Crystal  Case  Theory  Remark  Binding energy E_b of the hafnium 4f7/2 level with respect to the vacuum level of the surface without adsorbates (calibrated to one measured line) [eV]
HfO2(001) (monoclinic, clean surface)  surface Hf atom (bonded to 6 O; 0.8 Å below the adsorbate-free surface's top heavy atom) beside intact adsorbed pyridine, adsorbate coverage of 0.95 per nm²  r2SCAN ΔSCF on r2SCAN+rVV10 geometries  its lab check passed, but had no case like this; the surface is metastable, as it has a lower form; its calibration, in a metal, may not carry over; a bond of the surface opens; less sure for a transition metal in a compound  21.91